Calculated properties

We ran rev-vdW-DF2 on C2H6_ads → C2H5_ads + H_ads on silicon-terminated NiSi2(111) (remark: not checked against measurements) and found that its reaction energy for separately adsorbed reactants and products is -0.42 eV.
We ran RPBE//rev-vdW-DF2 on *CHC(O)O → *CC(O)O + *H over Ru(10-15) (remark: not checked against measurements) and found that its reaction energy for separately adsorbed reactants and products is -0.79 eV.
We ran r2SCAN+rVV10 on the etch step *NiF + *F → NiF2(g) (the Ni is an adatom, and takes F from the terrace) on NiAl(110) surface carrying 1.1 F atoms per nm² on its terrace (0.92 nm² cell) (remark: not checked against measurements; the open-shell product is less sure) and found that its ΔE_rxn including desorption of the products is 3.31 eV, its desorption energy of the product molecule is 3.41 eV and its negative of the adsorption energy of the gaseous product in its most stable adsorbed form found is 3.72 eV.
We ran rev-vdW-DF2 on MoOCl4* + SiH3* → MoOCl3* + SiH3Cl* on Mo5Si3(110) (Si termination) (remark: this method puts whole depositions too far uphill; a bond is so stretched that an adsorbate may be little more than its pieces) and found that its reaction energy for separately adsorbed reactants and products is -0.33 eV.
When the reaction [C2H5O]* + Hf(NMe2)4 → NMe2* + [C2H5O]Hf(NMe2)3 (Hf(NMe2)4 = tetrakis(dimethylamido)hafnium) at a full inhibitor layer of ethanol (bound by EtOH + OH* → C2H5O* + H2O; 5.4 per nm²), less one molecule per cell, on OH-terminated amorphous Al2O3 (7.2 OH nm⁻²) (1.11 nm² cell) is calculated with r2SCAN+rVV10 (remark: not checked against measurements; one patch of a glass that a learned potential made; the separated products may be too high; the slab has a lower form), the reaction energy from the separated reactants to the separated products is -0.03 eV.
We ran ωB97M-V//r2SCAN+rVV10 on the reaction O-H* + Mo(NtBu)2(NMe2)2 → O-Mo(NtBu)2(NMe2)* + HNMe2 (Mo(NtBu)2(NMe2)2 = bis(tert-butylimido)bis(dimethylamido)molybdenum) on OH-terminated amorphous Ta2O5 (4.7 OH nm⁻²) (1.27 nm² cell) (remark: not checked against measurements; one patch of a glass that a learned potential made; the slab has a lower form) and found that its energy change of reaction from isolated reactants to adsorbed products is -2.41 eV, its reaction energy from the separated reactants to the separated products is -1.44 eV and its desorption energy E_des of the gas-phase product is 0.97 eV.
We ran optB88-vdW//rev-vdW-DF2 on the reaction Ru(dmbd)(CO)* → Ru(dmbd)* + CO* on Al-terminated RuAl(100) (dmbd: 2,3-dimethylbutadiene) (remark: this method puts whole depositions too far uphill) and found that its reaction energy for separately adsorbed reactants and products is 1.48 eV.
When the reaction Hf(NEtMe)4 → C12H31HfN4* + H* (by C-H scission; Hf(NEtMe)4 = tetrakis(ethylmethylamido)hafnium) at a full inhibitor layer of acetylacetone (enol) (bound by Hacac → C5H7O2* + ½ H2; 2.7 per nm²), less one molecule per cell, on pristine Cu(111) (1.48 nm² cell) is calculated with rev-vdW-DF2//r2SCAN+rVV10 (remark: not checked against measurements; a product has no bond to the surface, and might desorb; the inhibitors move aside, over an unknown barrier), the energy change of reaction from isolated reactants to adsorbed products is 0.01 eV.
When Al(CH2CHCH2)(C2H5)2* → Al(CH2CHCH2)(C2H5)* + C2H5* on Al/Rh-terminated RhAl(110) is calculated with r2SCAN+rVV10//rev-vdW-DF2 (remark: this method puts whole depositions too far uphill; a bond is so stretched that an adsorbate may be little more than its pieces), the reaction energy for separately adsorbed reactants and products is -0.15 eV.
When the dissociation of adsorbed CH3N into adsorbed CH3 and adsorbed N on the N-terminated (10-11) surface of ε-TaN is calculated with rev-vdW-DF2 (remark: not checked against measurements), the reaction energy for separately adsorbed reactants and products is -0.21 eV.
When the reaction Si-N + NH3 → Si-NH2 + H-N of one molecule with one Si-N bond in hydrogenated amorphous silicon carbonitride (a-SiCN:H, 39 at.% H, Si36N22C28H54 cell) (lowest found in a search over such bonds) is calculated with r2SCAN+rVV10 (remark: this method missed its lab check on reaction energies; the glass is a bond-switching model), the energy of the product minus that of the free molecule plus the empty glass is -1.19 eV.
We ran optB88-vdW//rev-vdW-DF2 on SiI2N(CH3)2(ads) → SiIN(CH3)2(ads) + I(ads) on hexagonal MoSi2(10-11) (Si termination) (remark: not checked against measurements; the surface itself rearranges) and found that its reaction energy for separately adsorbed reactants and products is -0.84 eV.
We ran rev-vdW-DF2 on splitting of RhCl(PF3)* into RhCl* and PF3* on the (111) face of rhodium with preadsorbed oxygen at 6.0 × 10¹⁴ cm⁻² (1.01 nm² cell) (remark: this method puts whole depositions too far uphill) and found that its reaction energy for separately adsorbed reactants and products is -0.47 eV.
We ran rev-vdW-DF2//r2SCAN+rVV10 on the reaction O-[C6H11]* + MoO2Cl2 → O-MoOCl2(O[C6H11])* at a full inhibitor layer of 3-hexyne (bound by hexyne + H* → C6H11*; 2.7 per nm²) on OH-terminated amorphous TiO2 (4.1 OH nm⁻²) (1.46 nm² cell) (remark: not checked against measurements; one patch of a glass that a learned potential made) and found that its energy change of reaction from isolated reactants to adsorbed products is -0.39 eV.
We ran rev-vdW-DF2 on *CH3O → *CH3 + *O over Ir(211) (remark: not checked against measurements) and found that its reaction energy for separately adsorbed reactants and products is -0.71 eV.
We ran rev-vdW-DF2//r2SCAN+rVV10 on the etch step (*Ge)SiCl3 → *GeCl + SiCl2(g) (SiCl2 leaving; once the site has reacted with 2 Cl2; Ge in place of three of the site's Si neighbours) on Cl-terminated Si(100)-(2×1), one Cl per dimer atom (1.18 nm² cell) (remark: r2SCAN+rVV10 missed its lab check on desorption; includes the strain of a crowded layer) and found that its ΔE_rxn including desorption of the products is 1.02 eV.
We ran rev-vdW-DF2//r2SCAN+rVV10 on the reaction O-[C6H11]* + MoO2Cl2 → O-MoOCl2(O[C6H11])* at a full inhibitor layer of 3-hexyne (bound by hexyne + H* → C6H11*; 2.5 per nm²) on OH-terminated amorphous HfO2 (6.7 OH nm⁻²) (1.19 nm² cell) (remark: not checked against measurements; one patch of a glass that a learned potential made) and found that its energy change of reaction from isolated reactants to adsorbed products is -1.05 eV.
When Si(CH3)2* → SiCH3* + CH3* on Co(0001) is calculated with optB88-vdW//rev-vdW-DF2 (remark: not checked against measurements), the reaction energy for separately adsorbed reactants and products is -0.07 eV.
When the reaction OH* + BuSH → SBu* + H2O (BuSH = butanethiol) on amorphous WO3 slab with a surface OH density of 4.1 per nm², modeling the native oxide on tungsten (1.46 nm² cell) is calculated with r2SCAN+rVV10 (remark: not checked against measurements; one patch of a glass that a learned potential made), the reaction energy from the separated reactants to the separated products is -0.11 eV.
We ran rev-vdW-DF2//r2SCAN+rVV10 on the reaction SiH2Cl* → SiHCl* + H* (decomposition of an adsorbed fragment; the group's H moves to a surface Ge atom that is three or more bonds from its site, and its Si atom bonds to a surface Ge atom that is three or more bonds from its site) at the two atoms of one dimer (Ge-SiH2Cl and Ge-Cl) on Ge-terminated Si(001)-(2×1), clean apart from the reaction site, with Ge as the top atomic layer (2.36 nm² cell) (remark: not checked against measurements) and found that its reaction energy for forming the product at the most favorable site found is -0.10 eV.
We ran RPBE//rev-vdW-DF2 on *(CH3)2NNH2 → *CH3N(CH2)NH2 + *H over Mo(110) (remark: not checked against measurements) and found that its reaction energy for separately adsorbed reactants and products is -0.56 eV.
When H loss from SiH2CH3* to give SiHCH3* and H* on Si-terminated C49-TiSi2(021) (a axis shortest, b axis longest) is calculated with rev-vdW-DF2 (remark: not checked against measurements), the reaction energy for separately adsorbed reactants and products is -0.07 eV.
When the elementary step CH2OH* + * → HCHO* + H* on θ-CuAl2(001) with Al termination is calculated with r2SCAN+rVV10//rev-vdW-DF2 (remark: not checked against measurements), the reaction energy for separately adsorbed reactants and products is -1.15 eV.
We ran optB88-vdW//rev-vdW-DF2 on the reaction CH3CC* → CH2CC* + H* on Al/Co-terminated CoAl(110) (remark: not checked against measurements) and found that its reaction energy for separately adsorbed reactants and products is 0.16 eV.
We ran HSE06-D3(BJ)//r2SCAN+rVV10 on the reaction Hf(NMe2)3* → Hf(NMe2)2* + NMe2* (further dissociation; following Hf(NMe2)4 → Hf(NMe2)3* + NMe2*; the grafted Hf is bonded to one N of the surface) on bare β-Si3N4(0001) (1.50 nm² cell) (remark: not checked against measurements; other bonds change too; the initial surface has a lower form) and found that its reaction energy (negative = exothermic) is 0.72 eV.
We ran HSE06-D3(BJ)//r2SCAN+rVV10 on the reaction C4H12NOSi* + H2O → C4H13NOSi + OH* at a full inhibitor layer of bis(dimethylamino)dimethylsilane (bound by SiMe2(NMe2)2 + H* → SiC4H12N* + C2H7N; 1.4 per nm²) on OH-covered Cu2O(100) (5.6 bridging OH per nm²), a model for native Cu oxide (1.43 nm² cell) (remark: r2SCAN+rVV10 missed its lab check on layers' densities and losses) and found that its energy change of reaction from isolated reactants to adsorbed products is 1.25 eV, its reaction energy from the separated reactants to the separated products is 1.03 eV and its desorption energy E_des of the gas-phase product is -0.22 eV.
We ran r2SCAN+rVV10//rev-vdW-DF2 on the loss of I from Al(N(CH3)2)3I* to form Al(N(CH3)2)3* + I* on the Al3Sc(111) facet with a mixed aluminum–scandium top layer (remark: this method puts whole depositions too far uphill) and found that its reaction energy for separately adsorbed reactants and products is -0.31 eV.
When the reaction Si-O + HBr → Si-Br + H-O of one molecule with one Si-O bond in amorphous Si2N2O (at one 1.64 Å bond picked as typical, with the attacked Si bonded to 1 O and 3 N, and the leaving O to 2 Si at an angle of 126° to the bond) is calculated with PBE0-D3(BJ) on r2SCAN+rVV10 geometries (remark: the same calculation in r2SCAN+rVV10 missed its lab check on reaction energies; a learned potential made the glass; other bonds change too), the energy of the product minus that of the free molecule plus the empty glass is 1.23 eV.
We ran RPBE//rev-vdW-DF2 on the reaction Ni(Cp)* → Ni* + (Cp)* on Ni/Si-terminated NiSi(111) (remark: this method puts whole depositions too far uphill) and found that its reaction energy for separately adsorbed reactants and products is -0.02 eV.
When the reaction Si2H6(a) → SiH3SiH2(a) + H(a) on IrSi(011), Si termination, b < a < c axis convention is calculated with r2SCAN+rVV10//rev-vdW-DF2 (remark: not checked against measurements; an adsorbate has partly split), the reaction energy for separately adsorbed reactants and products is -2.51 eV.
When the reaction O-H* + Hf(NMe2)4 → O-Hf(NMe2)3* + HNMe2 (Hf(NMe2)4 = tetrakis(dimethylamido)hafnium) at a full inhibitor layer of (dimethylamino)trimethylsilane (bound by SiMe3(NMe2) + H* → SiC3H9* + C2H7N; 0.7 per nm²) on methylated amorphous SiO2 as a model for SiOCH, with 2.8 Si–CH3 nm⁻² and 1.4 OH nm⁻² (1.45 nm² cell) is calculated with rev-vdW-DF2//r2SCAN+rVV10 (remark: not checked against measurements; one patch of a glass that a learned potential made; the slab may have a lower form), the energy change of reaction from isolated reactants to adsorbed products is -1.35 eV and the reaction energy from the separated reactants to the separated products is -0.81 eV.
When the reaction Al-N + HCl → Al-Cl + H-N of one molecule with one Al-N bond in amorphous AlN (at one 1.92 Å bond picked as typical, with the attacked Al bonded to 4 N, and the leaving N to 4 Al at angles of 102°, 106° and 124° to the bond) is calculated with r2SCAN+rVV10 (remark: this method missed its lab check on reaction energies; a learned potential made the glass; other bonds change too; the search is unsure in glasses with a metal; the molecule falls apart with no barrier), the energy of the product minus that of the free molecule plus the empty glass is 2.29 eV.